hydroxyl-covered wurtzite-type ZnO(0001) bearing 5.6 bridge-bonded OH groups per square nanometer, surface Zn atom (bonded to 3 O, and to Cl of the adsorbate; 1.3 Å below the adsorbate-free surface's top heavy atom; one of 2 alike) beside reacted AlCl3 (split into AlCl2 (on O and Zn) and Cl (on Zn)), θ = 0.92 nm⁻² | r2SCAN ΔSCF on r2SCAN+rVV10 geometries (remark: its lab check passed, but had no case like this; the slab has an unscreened polarization field; other products may be lower) | relaxation contribution to the Zn 2p3/2 chemical shift with respect to the substrate peak 0.09 eV